With LDA, we obtain for spinel zirconium(IV) nitride (remark: doubtful: it includes the strain energy of another functional's geometry) an energy relative to the I$\bar{4}$3d phase of 97.92 meV per atom.